DFT results

| formula | space group | case | functional | remark | result | experimental value |
|---|---|---|---|---|---|---|
| HF with O=C(O)C(Cl)(Cl)Cl, 240 °C, 20000 Pa | - | - | B3LYP-D3(BJ) saddle energies with OrbMol vibrations in Eyring rates | the pressure is the additive's, beside 1,000 Pa of HF | fractional contribution of the additive to the nitride etch rate 0.98; log10 etch rate (nitride, nm/min) -1.32; log₁₀ of the selectivity S for nitride 4.58 | - |
| In₂PAs grown cation-first on AlGaSb₂ that is strained by +0.25% | - | - | DFT-PBEsol | - | unsigned barrier strain 2.81 % | - |
| InAl3O6 | Pna21 | - | DFT-r2SCAN | - | volume per atom 10.1 A^3/atom | - |
| C₁₁H₉O₁₀ | R3 | - | DFT-r2SCAN | - | magnetic moment 0.00 μ_B/atom | - |
| knock-on displacement of thallium in GaAs | - | - | PBEsol Born-Oppenheimer dynamics | - | minimum recoil energy for displacement 8.29 eV | - |
| NdPtSn | Pnma | - | DFT-r2SCAN | - | theoretical density 10.93 g/cm^3; decomposition energy (negative if stable) -118 meV per atom; density of states at the Fermi level 0.50 per eV per atom | - |
| CdPd₂La₂(201) surface | P4/mbm | - | r2SCAN+rVV10 | - | work function 3.10 eV | - |
| Ta4NbC5 | R-3m | - | DFT-r2SCAN | - | theoretical density 13.07 g/cm^3; decomposition energy (negative if stable) 7 meV per atom; atomisation energy per atom 8.31 eV per atom; density of states at the Fermi level 0.32 per eV per atom | - |
| Sm₂O₃ | P3̄m1 | - | a learned potential, on slabs that it relaxed and DFT didn't | - | average surface energy of the equilibrium crystal shape from slabs relaxed with a machine-learned potential rather than DFT 1.03 J m-2; surface area share of the dominant form in the equilibrium morphology (slabs relaxed by ML potential, not DFT) 73 %; equilibrium crystal shape (ECS) flatness (slabs relaxed by ML potential, not DFT) 1.14; equilibrium morphology elongation (slabs optimised with an ML potential, not with DFT) 1; sphericity Ψ of the Wulff construction from slabs optimized with a machine-learned interatomic potential and not with DFT 0.87 | - |
| U₃Tl₁₀K₂O₁₅ | Cm | - | DFT-HSE06 | - | calculated minimum direct band gap 2.81 eV | - |
| NdTlTe₄(001) surface | P4/nbm | against: water | band alignment (HSE06, as a correction to r2SCAN+rVV10) | - | height of the HSE06 conduction band edge above the water reduction level at pH 7 0.90 eV; VBM offset below the O₂/H₂O redox level at pH 7 (HSE06) -1.54 eV; min(HER margin, OER margin) at pH = 7 from HSE06 -1.54 eV | - |
| LiAgF6 | R-3 | - | a fit to the RPA's screening (on r2SCAN's bands) | - | reciprocal screening length 1.32 Å⁻¹ | - |
| Ti₅CN₇He | P4/mmm | treated as non-magnetic | DFT-r2SCAN | - | volume per atom 9.6 A^3/atom | - |
| HgCl₂ | C2/m | - | r2SCAN+D4 | - | formation energy per atom -0.83 eV per atom | HgCl2 (Pnma): formation enthalpy -224.3 kJ/mol (298.15 K) |
| ThNi | Pnma | (111) surface, no spin | DFT-PBE | - | specific surface energy 1.31 J m-2 | - |
| MoTaS₄ | Pmma | - | DFT-r2SCAN | - | magnetic moment 0.00 μ_B/atom | - |
| KCoO2 | I-42d | - | r2SCAN+U | - | highest magnetic moment on any atom 2.74 μ_B; saturation magnetisation μ_0M_s 0.00 T; magnetic energy difference ΔE = E_other − EFM (lowest-energy other order) -305 meV per magnetic atom | - |
| Li2PbF6 | P42/mnm | - | r2SCAN+rVV10 | - | electron density-of-states effective mass 0.94 m0; minimum directional electron effective mass 0.97 m0; heaviest principal electron mass 0.98 m0; splitting between the lowest and next conduction bands at the conduction band minimum 0.75 eV; hole density-of-states effective mass 3.46 m0; hole effective mass in the lightest direction 3.61 m0 | - |
| IrLa | Cmcm | - | DFT-PBE | - | formation energy per atom -0.65 eV per atom | - |
| BaOsF6 | R-3 | - | DFT-r2SCAN | - | equilibrium crystal shape (ECS) elongation 1.72; ECS flatness 1; relative area of the most exposed facet family in the Wulff construction 70 %; mean specific surface energy of the Wulff polyhedron 0.30 J m-2; formation energy ΔEf for a 5 nm crystallite -2.790 eV per atom; equilibrium crystal shape (ECS) sphericity Ψ 0.87 | - |
| BiSr₂F | P2₁/c | H in an interstitial position (Hᵢ) | the study of a defect (r2SCAN, against HSE06's band edges) | - | defect formation energy for a midgap Fermi level, minimized over the allowed atomic chemical potentials 1.18 eV; H⁺ interstitial formation energy at the top of the valence band (chemical potential from H₂ gas) 0.76 eV | - |
| ZIF-type Mg MOF with linker position 2 occupied by Cl and both 4 and 5 by H | - | - | Our DFT code (PBE-D3) | - | optical refractive index 1.312; static dielectric constant 1.99; theoretical density 0.852 g/cm^3 | - |
| PdO₂ | Pnnm | - | DFT-r2SCAN | - | magnetic moment 0.00 μ_B/atom | - |
| RaCuSi | P213 | (100) surface | DFT-r2SCAN | - | work function 2.69 eV | - |
| Ga₄Cu₆S₉ | P1 | - | DFT-r2SCAN | - | calculated band gap 0.99 eV | - |
| alpha-BiB₃O₆ | - | - | G0W0@r2SCAN (with r2SCAN's spin-orbit coupling added) | - | calculated direct bandgap Eg,dir (G0W0 with SOC) 6.35 eV; calculated Eg,dir − Eg (G0W0+SOC) 0.37 eV | - |
| GaN: the GaN(10−10) surface with 2 N and 4 H added, structure 8ad14e | - | - | Our DFT code (PBEsol) | - | energy relative to the starting structure -0.57 eV | - |
| PdBa₂Sb | Fm3̄m | - | DFT-r2SCAN | - | formation energy per atom -0.81 eV per atom | - |
| K2H2TeO5 | P-1 | - | DFT-HSE06 | - | calculated band gap 4.57 eV | - |
| ZnSe + 48% ZnS (dopants: Li 10^16.12/cm³ and Cl 10^16/cm³, growth conditions: 720 °C and anion share 1) | - | - | VASP (PBEsol) | - | log₁₀ of the hole density in cm⁻³ 16.67; log10 concentration at the solubility limit (at./cm³) 20.05; supersaturation in energy terms -0.187 eV | - |
| NbO₂F | Pma2 | - | r2SCAN+D4 | - | magnetic moment 0.00 μ_B/atom | - |
| CuKCs₃Cl₅ | P4mm | - | rev-vdW-DF2 | - | magnetic moment 0.00 μ_B/atom | - |